DFT results

At the r2SCAN+rVV10 level, Sr2HgO2I2 (C2/m) shows a quadrupole coupling size (Hg) of 607 MHz and a highest NQR line (Hg) of 305 MHz.
At the r²SCAN level, TiPd3Au intermetallic (#2) shows a quadrupole coupling size (Au) of 110 MHz and a highest NQR line (Au) of 59.6 MHz.
At the r²SCAN level, La8Ru2In intermetallic (#12) shows a quadrupole coupling size (In) of 65.6 MHz and a highest NQR line (In) of 10.6 MHz.
According to r²SCAN, La4GaN2 (Cmcm) has a quadrupole coupling size (N) of 0.171 MHz and a highest NQR line (N) of 0.161 MHz.
At the r²SCAN level, magnesium iridium phosphide (MgIrP) (#62) shows a quadrupole coupling size (Ir) of 282 MHz and a highest NQR line (Ir) of 162 MHz.
At the r²SCAN level, Y2Rh2Au intermetallic (#127) shows a quadrupole coupling size (Au) of 466 MHz and a highest NQR line (Au) of 233 MHz.
At the r²SCAN level, strontium gold silicide (SrAuSi3) (#107) shows a quadrupole coupling size (Au) of 82.5 MHz and a highest NQR line (Au) of 41.2 MHz.
According to r²SCAN, barium zinc nitride (Ba4ZnN) (#88) has a quadrupole coupling size (Zn) of 5.35 MHz, a highest NQR line (Zn) of 1.60 MHz, a field gradient Vzz (N) of 0.94 ×10²¹ V/m², a field gradient's asymmetry (N) of 0.00, a quadrupole coupling size (N) of 0.465 MHz and a highest NQR line (N) of 0.348 MHz.
At the r²SCAN level, Ba2Pd3AuIn4 (P-4m2) shows a quadrupole coupling size (Au) of 293 MHz and a highest NQR line (Au) of 146 MHz.
According to r²SCAN, BaIrPdIn2 (P4/nmm) has a quadrupole coupling size (Ir) of 198 MHz and a highest NQR line (Ir) of 98.8 MHz.
According to r²SCAN, Hf3Ir2CuAl3 (P-62m) has a quadrupole coupling size (Ir) of 816 MHz and a highest NQR line (Ir) of 408 MHz.
According to r²SCAN, barium gold gallium germanide (BaAuGa2Ge) (#119) has a quadrupole coupling size (Au) of 177 MHz and a highest NQR line (Au) of 88.5 MHz.
At the r²SCAN level, MgPd6Au2 intermetallic (#136) shows a quadrupole coupling size (Au) of 86.4 MHz and a highest NQR line (Au) of 43.5 MHz.
At the r²SCAN level, strontium gold phosphide (SrAu2P4) (#70) shows a quadrupole coupling size (Au) of 1003 MHz and a highest NQR line (Au) of 502 MHz.
At the r²SCAN level, Pd2CuAu3In3 (P-62m) shows a quadrupole coupling size (Au) of 49.8 MHz and a highest NQR line (Au) of 24.9 MHz.
According to r²SCAN, Y2CuAu intermetallic (#38) has a quadrupole coupling size (Au) of 308 MHz and a highest NQR line (Au) of 167 MHz.
According to r²SCAN, Ca2IrIn3 (P63/mmc) has a quadrupole coupling size (Ir) of 77.7 MHz and a highest NQR line (Ir) of 38.8 MHz.
According to r²SCAN, magnesium iridium silicide (Mg2Ir2Si) (#127) has a quadrupole coupling size (Ir) of 210 MHz and a highest NQR line (Ir) of 105 MHz.
According to r²SCAN, barium platinum gold arsenide (BaPtAuAs2) (#129) has a quadrupole coupling size (Au) of 29.9 MHz and a highest NQR line (Au) of 14.9 MHz.
According to r²SCAN, Ca2AuGa7 intermetallic (#115) has a quadrupole coupling size (Au) of 192 MHz and a highest NQR line (Au) of 96.1 MHz.
According to r²SCAN, Zr3NiIr2GaAl2 (#38) has a quadrupole coupling size (Ir) of 848 MHz and a highest NQR line (Ir) of 426 MHz.
At the r²SCAN level, SrAuAl (P213) shows a quadrupole coupling size (Au) of 453 MHz and a highest NQR line (Au) of 227 MHz.
According to r²SCAN, BaPd2AuP (P4/nmm) has a quadrupole coupling size (Au) of 389 MHz and a highest NQR line (Au) of 194 MHz.
At the r²SCAN level, ordered Zr2.5Ti0.5Au (#115) shows a quadrupole coupling size (Au) of 21.3 MHz and a highest NQR line (Au) of 10.7 MHz.
According to r²SCAN, MoAuAl2 intermetallic (#123) has a quadrupole coupling size (Au) of 494 MHz and a highest NQR line (Au) of 247 MHz.
At the r²SCAN level, BaLa2Ni intermetallic (#160) shows a quadrupole coupling size (Ni) of 4.59 MHz and a highest NQR line (Ni) of 2.30 MHz.
At the r²SCAN level, ScNiPt2 (I4/mmm) shows a quadrupole coupling size (Ni) of 37.0 MHz, a highest NQR line (Ni) of 19.9 MHz, a field gradient Vzz (Pt) of 21.5 ×10²¹ V/m² and a field gradient's asymmetry (Pt) of 0.09.
At the r²SCAN level, LaAuAl2 intermetallic (#63) shows a quadrupole coupling size (Au) of 92.3 MHz and a highest NQR line (Au) of 52.6 MHz.
At the r²SCAN level, Ta2AuAl3 intermetallic (#194) shows a quadrupole coupling size (Au) of 76.9 MHz, a highest NQR line (Au) of 38.5 MHz and a field gradient's asymmetry (Al) of 0.36.